## Sn2PtS3Se3 (Cm), neutral Se vacancy (site 1 of 3), 36-atom cell
r²SCAN+rVV10 results
mean outward displacement of first-shell atoms from the defect site: 0.104 angstrom
maximum displacement of a host atom from its unrelaxed position: 0.371 angstrom

## tetragonal LiCuO (110) (I4/mmm), 18.1 Å thick film
DFT-PBE results
calculated energy gap: 1.55 eV

## tetragonal Hf₂CN (110) (P4/mmm), 4.5 Å thick film
rev-vdW-DF2 results
E_vac − EF: 2.83 eV

## hexagonal BaAu₅ (P6/mmm)
DFT-PBE results
density of states within about 0.4 eV of the Fermi energy: 0.398 states/eV per atom

## face-centered cubic Rh (110), 13.4 Å thick film
DFT-PBE results
remark: doubtful: it includes the strain energy of another functional's geometry
surface energy per unit area: 2.52 J/m2

## cubic Sc₆In₂CN (Fm3̄m)
DFT-PBEsol results
cell volume per atom: 17.9 Å^3/atom

## orthorhombic ZrPtGe₂ (Pmn2₁)
DFT-PBEsol results
cell volume per atom: 17.4 Å^3/atom

## rhombohedral Ca₂N (112̄0) (R3̄m), 8.9 Å thick film
DFT-PBEsol results
average distance from each atom to its closest neighbor: 2.265 angstrom
slab thickness between the outermost nuclei: 7.052 angstrom
separation of the closest pair of atoms: 2.185 angstrom

## orthorhombic MoSeTe (Pmma), 2D sheet, 2L
PBE+D3(BJ) results
calculated smallest direct gap: 1.024 eV

## ZrTiO4 (Pc), (010) surface, 5.0 Å film
MACE-MPA-0 (machine-learned potential) results
surface energy per unit area: 0.70 J/m2

## monoclinic Ga₂AlPAs₂ (Pm)
HSE06@PBE results
calculated energy gap: 1.87 eV

## orthorhombic YInAl₂O₆ (Imm2)
SevenNet-l3i5+D3(BJ) (machine-learned potential) results
heat of formation: -2.84 eV per atom

## rhombohedral ordered In₀.₅AlGa₀.₅O₃ (R3)
PBEsol+D3(BJ) results
remark: doubtful: it includes the strain energy of another functional's geometry
heat of formation: -2.47 eV per atom

## monoclinic ordered Hf₀.₅Ti₀.₅SSe (Pm), sulfur-site phosphorus (next to 2 Hf and 1 Ti), 1 out of 8
PBE+D3(BJ) results
lattice constant a: 5.778 angstrom
b: 3.543 angstrom
lattice constant c: 6.146 angstrom
doped-site bond distance d_avg, averaged over the 3 nearest neighbours: 2.488 angstrom
atomic volume change ΔΩ/Ω0: -1.401 %

## trigonal CoCu (101̄0) (P3̄m1), 8.6 Å thick film
DFT-PBEsol results
surface energy per unit area: 2.17 J/m2

## orthorhombic AuCuSn₂ (010) (Imm2), 10.5 Å thick film
DFT-PBEsol results
density of states within about 0.2 eV of the Fermi energy: 0.519 states/eV per atom

## Heusler-type Mn₃Si
DFT-PBEsol results
remark: doubtful
density of states within about 0.2 eV of the Fermi energy: 0.927 states/eV per atom
mean Fermi speed: 1.813 10⁵ m/s
DOS spin polarization near EF: 77.22 %
largest atomic spin magnetic moment: 2.197 Bohr magnetons
experimental value: ordered moment = 0.19 μB (DO3, for Mn, A,C site)

## monoclinic Na₃MnCPO₇ (P2₁/m)
DFT-r2SCAN results
net magnetic moment μ: 0.38 μ_B/atom

## trigonal Ga₅InAs₆ (P3m1), neutral lithium interstitial, supercell size: 36 atoms, reference: pure elements
PET-OMat-S (machine-learned potential) results
energy of formation: -0.35 eV

## Be3ZnSTe3 (R3m)
MACE-MPA-0+D3(BJ) (machine-learned potential) results
cell volume per atom: 21.4 Å^3/atom

## trigonal SnSi₂CGe₂ (P3m1), tin-site aluminum, 1 out of 4
DFT-PBE results
calculated energy separation between the highest filled and lowest empty states: 0.000 eV

## trigonal Cd₂Zn₄S₅Se (P3m1), cadmium-site silver (next to 1 S and 3 Se), 1 out of 6
WC results
ΔE_sub: 1.30 eV

## monoclinic ordered Mg₀.₄Cd₀.₆Te (Cm), cadmium-site aluminum (site 2 of 3), 1 out of 9
DFT-PBEsol results
lattice constant a: 7.988 angstrom
b: 4.582 angstrom
lattice constant c: 18.70 angstrom
doped-site bond distance d_avg, averaged over the 4 nearest neighbours: 2.704 angstrom
atomic volume change ΔΩ/Ω0: -0.025 %

## ZnSiO3 (Cm), neutral Si vacancy (4-fold site), 30-atom cell
DFT-PBEsol results
largest atomic spin magnetic moment: 0.588 Bohr magnetons